Compound	Case	Method	Remark	Result
Ir at the Cu/TiN coincidence phase boundary with (111) planes facing each other and N-terminated TiN	0.66 nm² of interface per solute atom, surface cell ratio 4:3, relative rotation 30°, residual TiN strain -2.4% / -2.4%	DFT-PBEsol	not checked against measurements; an idealized interface, with no sites tried inside the TiN	segregation energy from a substitutional site in bulk Cu (negative if bound) (most stable site) 0.01 eV
Hf segregated at the Σ3 (112)[11̄0] symmetric tilt grain boundary in fcc Cu	solute swapped for a Cu atom 3.2 Å from the plane of the boundary, one per 0.63 nm² of boundary area	DFT-r2SCAN	this method missed its lab check	segregation energy from a substitutional site in bulk Cu (negative if bound) -0.39 eV
Bi at the coincidence boundary between Cu (111) and hexagonal wurtzite AlN (0001̄) terminated by N	0.72 nm² of interface per solute atom, surface cell ratio 13:9, relative rotation 13.9°, residual AlN strain -2.2% / -2.2%	RPBE	not checked against measurements; an idealized interface, with no sites tried inside the AlN; the cell's two interfaces act on each other across the thin layer; may depend strongly on the coverage	segregation energy from a substitutional site in bulk Cu (negative if bound) (most stable site) -1.33 eV